Computed values

r2SCAN+U run on ZrTaVO₆ (P4₂nm), at T = 300 K finished: wavenumber below which vibrational modes carry 50% of the heat current = 74 1/cm, wavenumber below which vibrational modes carry 90% of the heat current = 207 1/cm
DFT-r2SCAN run on La₂ScInO₆ (P2₁/c), at T = 600 K finished: wavenumber below which vibrational modes carry 50% of the heat current = 50 1/cm, wavenumber below which vibrational modes carry 90% of the heat current = 160 1/cm
DFT-r2SCAN run on MgV2O6 (C2/c), at 300 K finished: median heat-carrier speed in the least thermally conductive direction = 1.8 km s⁻¹, median relaxation time of heat-carrying phonons along the lowest-κ direction = 3.9 ps
r2SCAN and r2SCAN+rVV10 run on AgZn₂AlTe₄ (I4̄2m) finished: refractive index for light polarized perpendicular to the c axis = 2.798, refractive index nc (E ∥ c) = 2.792